First-principles data

## CoPO4 (space group C2221)
r2SCAN+U results
electron DOS mass m_de: 11 m₀
conduction band effective density of states N_c at 300 K: 9.2e+20 cm⁻³
ΔE to next CB (same spin): 0.62 eV
effective hole mass: 3.3 m₀
hole DOS effective mass: 4.5 m₀
effective density of states in the valence band at 300 K: 2.4e+20 cm⁻³

## CsFe2AuBr8 (space group C2/m)
r2SCAN+U+rVV10 results
electron DOS mass m_de: 9.8 m₀
conduction band effective density of states N_c at 300 K: 7.7e+20 cm⁻³
ΔE to next CB (same spin): 0.00 eV
effective hole mass: 3.9 m₀
hole DOS effective mass: 5.2 m₀
effective density of states in the valence band at 300 K: 3e+20 cm⁻³